Calculated properties

formula & symmetry & case & functional & remark & result \\
\hline
the reaction AlFI2* → AlFI* + I* on Al/Ni-terminated NiAl(110) & - & - & harmonic transition-state theory on RPBE//rev-vdW-DF2 & a bond is so stretched that an adsorbate may be little more than its pieces & log10 of the rate constant of the forward reaction in s⁻¹ at 200 °C 11.4; log10 of the rate constant of the forward reaction in s⁻¹ at 300 °C 11.6; log10 of the rate constant of the forward reaction in s⁻¹ at 400 °C 11.7 \\
amorphous SiO2 with 4.1 OH per nm² & - & SiCl4 adsorbed, 1.45 nm² cell & transition-state theory on ωB97M-V//r²SCAN+rVV10 & not checked against measurements; one patch of a glass that a learned potential made; the reference surface relaxed to a lower form; the slab has a lower form & Ea(molecular desorption, 250 °C) in the Arrhenius rate law 0.51 eV; log10 k_des (k_des in s⁻¹) for desorption of the intact molecule at 150 °C 9.7; log10 k_des (k_des in s⁻¹) for desorption of the intact molecule at 250 °C 10.9; log10 k_des (k_des in s⁻¹) for desorption of the intact molecule at 350 °C 11.6; log10 k_des (k_des in s⁻¹) for desorption of the intact molecule at 450 °C 12.2 \\
short-circuited Pt/BaTiO3/Pt heterostructure (tetragonal P4mm film, all layers (001)-oriented) & - & tFE = 17 cation layers, BaO-terminated, film strain εxx = εyy = -1%, FCC Pt strained to the FE lattice, sharp interfaces, single domain & RPBE on r²SCAN+rVV10 geometries & the same calculation in HSE06 missed its lab check & electron barrier height for polarization directed away from the interface 0.40 eV; n-type Schottky barrier with polarisation pointing towards the interface 0.81 eV; hole injection barrier at the electrode from which the polarization points away 1.54 eV; depth of the valence-band maximum below the electrode Fermi level (P toward the interface) 1.13 eV \\
amorphous phase of In-Ga-Zn-O with 1:1:4 cation stoichiometry & - & O atom (bonded to 2 Ga and 2 Zn; to 2 Ga and 1 Zn without the defect; 3.07 Å from the defect) at an O vacancy holding one H (charge -1; as H on metal; the missing O was bonded to 1 In and 3 Zn; nearest metals Ga at 1.5 Å, In at 1.8 Å, Zn at 2.5 Å, Zn at 2.6 Å and Zn at 3.3 Å) & LAK on r²SCAN geometries & such values missed their lab check; a learned potential made the glass; metals trap two of the electrons, and in HSE06 such forms are almost never as stable as charge +1 & NQCC C_Q for ¹⁷O -2.85 MHz \\
the reaction Zn(C2H5)(acac)* → Zn(C2H5)* + acac* on Ni(111) & - & acac: acetylacetonate & RPBE//rev-vdW-DF2 & no saddle was found on the path; the reactant is unbound in this method, so this means little & maximum energy along the proposed reaction path, relative to the adsorbed reactant 0.02 eV \\
am-InGaZnO4 & - & O atom (neighbours Zn at 1.87 Å (which has 4 O), Zn at 1.90 Å (3 O), In at 2.04 Å (6 O); 3.32 Å from the defect) at an O vacancy (charge +1; the missing O was bonded to 2 In and 2 Zn; nearest metals Zn at 1.9 Å, In at 2.1 Å, In at 2.4 Å, Ga at 3.0 Å and Zn at 3.4 Å) & HSE06 on r²SCAN geometries & not checked against measurements; a learned potential made the glass; it may ionize in a larger cell; this form is never the stable one in HSE06 & isotropic hyperfine interaction constant of the ¹⁷O nucleus -52.0 MHz; ¹⁷O hyperfine principal value (smallest in magnitude) -44.1 MHz; ¹⁷O hyperfine principal value (intermediate in magnitude) -44.3 MHz; ¹⁷O hyperfine tensor eigenvalue of greatest magnitude -67.6 MHz \\
diffusion of the Si vacancy along the coincidence interface of tetragonal MoSi2(110) with TiN(001) & - & 6:12 coincidence cell, rotation angle 1.7°, TiN strained by 2.7% and -3.8% & PBEsol & the same calculation in r2SCAN missed its lab check; an idealized interface & migration barrier Em, [-111] direction 0.83 eV; in-plane diffusion barrier ⊥ [-111] 0.83 eV; lowest activation energy for migration along the boundary minus that in the bulk 0.24 eV; migration barrier in the easiest direction minus the bulk's, plus the segregation energy -1.70 eV \\
amorphous Si3N4 with surface densities of 4.3 NH2 and 4.3 NH per nm² & - & tetrakis(ethylmethylamido)hafnium adsorbed on a full inhibitor layer of acetic acid (bound by AcOH + NH2* → C2H3O2* + NH3; 4.3 per nm²), less one molecule per cell,, 1.16 nm² surface unit cell & transition-state theory on optB88-vdW//r²SCAN+rVV10 & not checked against measurements; crowded by its periodic images; one patch of a glass that a learned potential made; the slab has a lower form; with estimated vibrations & Ea(molecular desorption, 250 °C) in the Arrhenius rate law 1.39 eV; log10 k_des (k_des in s⁻¹) for desorption of the intact molecule at 150 °C 5.7; log10 k_des (k_des in s⁻¹) for desorption of the intact molecule at 250 °C 8.9; log10 k_des (k_des in s⁻¹) for desorption of the intact molecule at 350 °C 11.0 \\
wurtzite GaN & P63mc & interstitial Ir, net spin 1 μB at charge +2 and 0 μB at charge +1 & r2SCAN & one charge is never the lowest (negative U) & ΔQ in the one-dimensional configuration coordinate diagram (+2/+1) 1.52 amu^½ Å; maximum displacement of any atom between the q = +2 and q = +1 geometries 0.10 Å \\
isolated slab with 6 metal-atom layers built from bulk P42/nmc Hf0.5Zr0.5O2 in the (110) orientation & - & indexed on a 3.6 × 3.6 × 5.2 Å cell, Hf and Zr in alternate planes, 2×1 cell, bare, held to its symmetry & r²SCAN on r²SCAN+rVV10 geometries & not checked against measurements; keeps its phase only while its symmetry is held & surface energy per unit area (mean of both faces) 1.92 J m⁻²; E − E(bulk monoclinic P21/c) 637.7 meV per cation; abs. face-to-face vacuum-level offset 0.00 eV \\
rutile germanium(IV) oxide & P42/mnm, #136 & hydrogen–nitrogen defect pair (H_{i}–N_{O}), lowest formation energy configuration for each q & r2SCAN & not checked against measurements & Ω_rel for q = +1 with EF at the valence-band maximum 5.1 Å^3; Ω_rel for q = +1 with EF at the conduction-band minimum 13.3 Å^3 \\
loss of one H atom from adsorbed CHOH to the surface, forming HCO* and H*, on Si-terminated TiSi2 (C54) (111) & - & - & rev-vdW-DF2 & - & O-H bond length in the transition state (breaking bond) 1.39 Å; abs(ν_imag) at the TS, rigid slab 853 cm⁻¹; total net Bader charge of the adsorbed species in the TS geometry -1.39 e; zero-point energy contribution to the forward activation barrier -0.19 eV \\